Computed values

PBEsol predicts that GaAlCO (P3m1, #156) has a V/N of 12.0 Å³/atom.
PBE0@PBE predicts that Al3PSbAs (Pmm2, #25) (superlattice with 1/1 periodicity) has a computed energy gap of 2.02 eV.
HSE06 gives a sheet of HgGeSe2 (two layers, turned 180°, Se over Se) (remark: doubtful) an ionisation energy of 5.89 eV.
PET-MAD-S 1.6 (machine-learned potential) predicts that TiTaWVC2 (Pm, #6) (superlattice with 1/1 periodicity) has a θ_D^el of 449.2 K.